Calculated properties

formula	space group	theory	remark	result
PtTeS/MoS2 heterobilayer	-	HSE06 with r2SCAN's spin-orbit shift	-	theoretical bandgap of MoS2 2.07 eV; theoretical bandgap of PtTeS 1.23 eV
NbC(001)/In(101) interface	-	r2SCAN+rVV10	-	interfacial work of separation 1.19 J m⁻²; work of adhesion (lesser of the work of separation and twice the metal surface energy) 1.03 J m⁻²; equilibrium contact angle 0 degrees; interface spacing 2.56 Å
R-3c Ti2O3(01-12) on Cmcm Gd3NbO7(010)	-	r2SCAN+rVV10	-	shortest interatomic distance across the interface 1.82 Å; interface dipole Δ -0.434 eV
RbSmSe2(10-14)/MgO(100) interface	-	r2SCAN+rVV10	-	interfacial work of separation 0.504 J m⁻²; shortest interatomic distance across the interface 2.42 Å; interface dipole Δ 0.397 eV
Zn0.0625Cd0.4375Mg0.5Se/CdxMg1−xTe (x = 0.375) heterojunction, coherently strained to (110)-oriented Zn0.6875Cd0.3125Te	-	HSE06+SOC	-	conduction band step from Zn0.0625Cd0.4375Mg0.5Se to Cd0.375Mg0.625Te 0.929 eV; valence band step from Cd0.375Mg0.625Te to Zn0.0625Cd0.4375Mg0.5Se -0.772 eV; theoretical bandgap of Zn0.0625Cd0.4375Mg0.5Se 2.00 eV; theoretical bandgap of Cd0.375Mg0.625Te 2.15 eV
Pd3Sr gate on a-HfO2	-	r2SCAN meta-GGA	a learned potential made the glass; this method failed a lab check: effective work function on HfO₂	EWF 4.06 eV
NbP(103)/MnAl(001) interface	-	r2SCAN+rVV10	-	interfacial work of separation 3.38 J m⁻²; shortest interatomic distance across the interface 2.30 Å; contact potential 1.16 eV
InGaSb2(100) [zincblende (110)]/ZnSe(110) interface	-	r2SCAN+rVV10	-	interfacial work of separation 0.367 J m⁻²; shortest interatomic distance across the interface 2.58 Å; interface dipole Δ -0.325 eV
GeSc5Te4	R-3m	r2SCAN+rVV10	-	formation energy -1.26 eV/atom
monolayer ZrS2 on Ir(100)	-	r2SCAN+rVV10	the sheet didn't stay whole	unrelaxed work of separation W_sep 2.36 J m⁻²; interface distance d 2.07 Å; contact work function 5.75 eV; shift of the vacuum level caused by the 2D overlayer -0.588 eV
monolayer WSe2 contacted by Cu(110)	-	r2SCAN+rVV10	-	unrelaxed work of separation W_sep 0.860 J m⁻²; interface distance d 2.36 Å; contact work function 4.48 eV; shift of the vacuum level caused by the 2D overlayer -0.337 eV
MgF2(100)/MgTa2O6(100) interface	-	r2SCAN+rVV10	-	interfacial work of separation 2.23 J m⁻²; shortest interatomic distance across the interface 1.99 Å; interface dipole Δ 0.154 eV
cubic CdSe(110)/ZrSiO4(100) interface	-	r2SCAN+rVV10	-	interfacial work of separation 0.760 J m⁻²; shortest interatomic distance across the interface 2.26 Å; interface dipole Δ -0.0670 eV
CaMg5Sb4	P-3m1	r2SCAN meta-GGA	-	formation energy -0.69 eV/atom
Ba2TiO4(10-1) covered by Rh(110)	-	r2SCAN+rVV10 with HSE06 band edges	this method failed a lab check: a barrier's change between two metals on one substrate	electron injection barrier 2.47 eV; hole injection barrier 3.30 eV
Fe3Ta gate on a-ZrO2	-	r2SCAN meta-GGA	a learned potential made the glass; this method failed a lab check: effective work function on HfO₂	EWF 4.02 eV
a-Ga0.8Y0.2O1.5/GaN	-	dielectric-dependent PBE0	a learned potential made the glass	theoretical E_g,ins 4.91 eV
Sn(101)/TmTl(110) interface	-	r2SCAN+rVV10	-	interfacial work of separation 1.59 J m⁻²; shortest interatomic distance across the interface 2.92 Å; contact potential 0.404 eV
YAs on Ga2AsP(001)	-	r2SCAN with HSE06 band edges	this method failed a lab check: a barrier's change between two contacts on one III–V crystal; this method failed a lab check: a barrier's change between two nitrides or other such compounds on Si or Ge	electron injection barrier 1.53 eV; hole injection barrier 0.278 eV
MgAg(100)/ZnP2(001) interface	-	r2SCAN+rVV10	-	shortest interatomic distance across the interface 2.48 Å; interface dipole Δ -0.0303 eV
Fm-3m Au(111) on P-3m1 BaMg2P2(10-11), fit 4	-	r2SCAN+rVV10	-	shortest interatomic distance across the interface 2.47 Å; interface dipole Δ 2.38 eV
In0.125Al0.875As0.375Sb0.625/Al0.1875Ga0.8125As0.625Sb0.375 heterojunction, coherently strained to (001)-oriented InP	-	HSE06+SOC	-	conduction band step from In0.125Al0.875As0.375Sb0.625 to Al0.1875Ga0.8125As0.625Sb0.375 -0.364 eV; valence band step from Al0.1875Ga0.8125As0.625Sb0.375 to In0.125Al0.875As0.375Sb0.625 -0.0819 eV; theoretical bandgap of In0.125Al0.875As0.375Sb0.625 1.34 eV; theoretical bandgap of Al0.1875Ga0.8125As0.625Sb0.375 0.893 eV
HgF2(111) covered by Cu(111)	-	r2SCAN+rVV10 with HSE06 band edges	this method failed a lab check: a barrier's change between two metals on one substrate	electron injection barrier 0.0660 eV; hole injection barrier 2.42 eV
CrSi2 (chromium silicide)	I4/mmm	r2SCAN meta-GGA	-	magnetization M 0.00 μB/atom